Within rev-vdW-DF2, RuF5 adsorbed on Ru/Si-terminated CsCl-type RuSi(110) precovered with 6.2 Cl per nm² (0.97 nm² cell) (remark: the surface itself rearranges; an adsorbed state may be short-lived; the search may have missed a lower arrangement of the layer) is found to have a shortest Ru–Si bond length between adsorbate and surface of 2.38 Å, a shortest adsorbate-surface Ru-Ru bond length of 2.75 Å, a shortest F–Ru bond length between adsorbate and surface of 2.13 Å, a shortest F–Si bond length between adsorbate and surface of 1.73 Å and a longest intra-adsorbate Ru-F bond length of 2.34 Å.